Task: estimate the LAK on r2SCAN geometries result for a Ga atom (bonded to 4 O; 2.88 Å from the defect) at an O vacancy with one H 2.6 Å away (charge -1; as H on metal; the missing O was bonded to 3 In and 1 Zn; the metals nearest to the vacant site are In at 1.8 Å, Zn at 2.3 Å, In at 2.3 Å, In at 2.6 Å and Zn at 2.8 Å) in amorphous In-Ga-Zn oxide (In:Ga:Zn = 2:1:3) (remark: such values missed their lab check; a learned potential made the glass; it may ionize in a larger cell; metals trap two of the electrons, and in HSE06 such forms are almost never as stable as charge +1).
Answer: ⁷¹Ga NMR quadrupolar coupling parameter C_Q -10.0 MHz

Q: What does HSE06 on r2SCAN geometries give for a Ga atom (bonded to 4 O; 3.86 Å from the defect) at an O vacancy with one H 3.0 Å away (charge -1; as H on metal; the missing O was bonded to 3 Ga; the metals nearest to the vacant site are Ga at 1.5 Å, Ga at 1.8 Å, Ga at 2.3 Å, Ga at 3.2 Å and Ga at 3.5 Å) in non-crystalline Ga2O3 (remark: such values missed their lab check; a learned potential made the glass; metals trap two of the electrons)?
A: The ⁷¹Ga NMR quadrupolar coupling parameter C_Q is 26.8 MHz.

Task: estimate the r2SCAN result for a Ga atom (neighbours O at 1.79, 1.84, 1.85 and 1.90 Å; nearest metal Ga at 3.08 Å; 2.46 Å from the defect) at interstitial H (charge +1; as a hydroxyl; nearest metals Ga at 2.4 Å, Ga at 2.5 Å, Zn at 2.8 Å, Zn at 2.8 Å and Ga at 3.0 Å) in amorphous Ga-Zn oxide (Ga:Zn = 1:1) (remark: such values missed their lab check; a learned potential made the glass; the sign means little, as η is near 1).
Answer: ⁷¹Ga NMR quadrupolar coupling parameter C_Q -16.1 MHz and EFG tensor asymmetry 0.93

Task: estimate the HSE06 on r2SCAN geometries result for a Ga atom (bonded to 6 O; 3.63 Å from the defect) at an O vacancy with two H 2.7 and 4.2 Å away (charge +2; as one H on metal and a hydroxyl; the missing O was bonded to 3 Ga; the metals nearest to the vacant site are Ga at 2.0 Å, Ga at 2.1 Å, Ga at 2.4 Å, Ga at 2.8 Å and Ga at 3.4 Å) in Ga-Zn-O in the amorphous phase (Ga:Zn at. ratio 5:1) (remark: such values missed their lab check; a learned potential made the glass).
Answer: ⁷¹Ga NMR quadrupolar coupling parameter C_Q 18.9 MHz

Task: estimate the HSE06 on r2SCAN geometries result for a Ga atom (bonded to 5 O; 2.02 Å from the defect) at an O vacancy (charge +2; the missing O was bonded to 2 Ga and 1 Zn; nearest metals Ga at 2.0 Å, Zn at 2.2 Å, Ga at 2.2 Å, Ga at 2.9 Å and Ga at 2.9 Å) in amorphous InGaZnO_x (In/Ga/Zn molar ratio 1/3/2) (remark: such values missed their lab check; a learned potential made the glass).
Answer: ⁷¹Ga NMR quadrupolar coupling parameter C_Q -16.5 MHz

Task: estimate the LAK on r2SCAN geometries result for a Ga atom (bonded to 4 O; 3.40 Å from the defect) at interstitial H (charge -1; as H on metal; nearest metals Ga at 1.6 Å, Zn at 1.8 Å, Zn at 3.0 Å, Ga at 3.4 Å and Ga at 3.4 Å) in Ga-Zn-O in the amorphous phase (Ga:Zn at. ratio 2:1) (remark: such values missed their lab check; a learned potential made the glass; usually not the lowest form at this charge; the sign means little, as η is near 1).
Answer: ⁷¹Ga NMR quadrupolar coupling parameter C_Q 19.4 MHz

Q: What does r2SCAN give for a Ga atom (with a share of the trapped electrons; neighbours O at 1.87, 1.91 and 1.98 Å; nearest metal Zn at 2.37 Å; 2.91 Å from the defect) at interstitial H (charge -1; as a hydroxyl; nearest metals Zn at 2.3 Å, Zn at 2.4 Å, Zn at 2.4 Å, Zn at 2.7 Å and Ga at 2.9 Å) in Ga-Zn-O in the amorphous phase (Ga:Zn at. ratio 1:2) (remark: such values missed their lab check; a learned potential made the glass; it may ionize in a larger cell; metals trap two of the electrons, and in HSE06 such forms are almost never as stable as charge +1; includes a lasting rearrangement of the glass)?
A: The ⁷¹Ga NMR quadrupolar coupling parameter C_Q is 15.8 MHz and the EFG tensor asymmetry is 0.71.

Q: What does r2SCAN give for a Ga atom (bonded to 4 O at 1.87 to 1.99 Å) in In-Ga-O in the amorphous phase (In:Ga at. ratio 1:5) (quenched, defect-free, sample ID 3) (remark: such values missed their lab check; a learned potential made the glass)?
A: The ⁷¹Ga NMR quadrupolar coupling parameter C_Q is 30.3 MHz and the EFG tensor asymmetry is 0.62.

Q: What does HSE06 on r2SCAN geometries give for a Ga atom (bonded to 4 O; 3.45 Å from the defect) at an O vacancy holding one H (charge -1; as H on metal; the missing O was bonded to 2 Ga and 1 Zn; nearest metals Ga at 1.5 Å, Ga at 1.5 Å, Zn at 2.0 Å, Zn at 3.8 Å and In at 3.8 Å) in non-crystalline InGaZnO4 (remark: such values missed their lab check; a learned potential made the glass; metals trap two of the electrons, and in HSE06 such forms are almost never as stable as charge +1)?
A: The ⁷¹Ga NMR quadrupolar coupling parameter C_Q is 11.0 MHz.

Task: estimate the HSE06 on r2SCAN geometries result for a Ga atom (with a share of the trapped electrons; neighbours O at 1.86, 1.94 and 2.00 Å; nearest metal Zn at 2.47 Å; 1.85 Å from the defect) at an O vacancy (charge 0; the missing O was bonded to 2 Ga and 1 Zn; nearest metals Zn at 1.5 Å, Ga at 1.8 Å, Ga at 2.1 Å, Zn at 3.1 Å and Zn at 3.3 Å) in amorphous InGaZnO_x (In/Ga/Zn molar ratio 1/1/2) (remark: such values missed their lab check; a learned potential made the glass; includes a lasting rearrangement of the glass).
Answer: ⁷¹Ga NMR quadrupolar coupling parameter C_Q -21.3 MHz and EFG tensor asymmetry 0.25

Task: estimate the r2SCAN result for a Ga atom (bonded to 4 O at 1.81 to 1.87 Å) (the lower in coupling of 2 such) in amorphous InGaZnO_x (In/Ga/Zn molar ratio 3/2/1) (quenched, defect-free, sample ID 5) (remark: such values missed their lab check; a learned potential made the glass).
Answer: ⁷¹Ga NMR quadrupolar coupling parameter C_Q 6.7 MHz and EFG tensor asymmetry 0.79

Task: estimate the r2SCAN result for a Ga atom (with a share of the trapped electrons; neighbours O at 1.88, 1.95 and 1.99 Å; nearest metal Ga at 2.55 Å; 1.69 Å from the defect) at an O vacancy (charge 0; the missing O was bonded to 1 In and 2 Ga; nearest metals Ga at 1.5 Å, Ga at 1.7 Å, In at 2.3 Å, In at 3.5 Å and In at 3.6 Å) in amorphous In-Ga oxide (In:Ga = 1:1) (remark: such values missed their lab check; a learned potential made the glass).
Answer: ⁷¹Ga NMR quadrupolar coupling parameter C_Q -19.1 MHz and EFG tensor asymmetry 0.24